[DFT (r2SCAN)] Pd₃Pt₄ (Immm, orthorhombic): normalized volume derivative of the magnetic moment, (V/M)(dM/dV) = 5.42, incompressibility K = 225 GPa
[hybrid DFT (HSE06)] Li₄AlSbO₆ (C2, monoclinic): computed direct band gap = 6.20 eV, computed E_gap with SO coupling = 6.01 eV, computed direct gap Eg,dir with spin-orbit coupling included = 6.20 eV
[hybrid DFT (HSE06)] TlCuCr₄Se₈ (F4̄3m, cubic): computed band gap = 0.0 eV
[DFT (r2SCAN)] Zr₂NiZn₁₆ (R3m, rhombohedral): E_form = -0.2 eV atom⁻¹
[r2SCAN+rVV10] Cs₂LiHgBr₅ (Cmc2₁, orthorhombic): E_above_hull = 29 meV/atom, cohesive energy of the solid = 2.73 eV atom⁻¹, D_calc = 4.53 g/cm^3, formation energy per atom including spin-orbit coupling = -1.471 eV atom⁻¹
[DFT (r2SCAN)] BaAlGeF (P4/nmm, tetragonal): absolute value of eQV_zz/h at the aluminum nucleus = 1.02 MHz, position of the highest-frequency peak in the aluminum NQR spectrum = 0.305 MHz, principal component of the electric field gradient at the germanium site = -3.06 ×10²¹ V/m², electric field gradient asymmetry η at the germanium nucleus = 0.00, absolute value of eQV_zz/h at the germanium nucleus = 14.5 MHz, position of the highest-frequency peak in the germanium NQR spectrum = 2.42 MHz
[DFT (r2SCAN)] Mg₈NiSn₂ (Immm, orthorhombic): bulk modulus K = 49 GPa
[r2SCAN shifted to the HSE06 gap] CaGeSeO₆ (P3̄1c, trigonal): real part of the refractive index at 589 nm with the electric field perpendicular to c = 1.86, nc(589 nm) = 1.81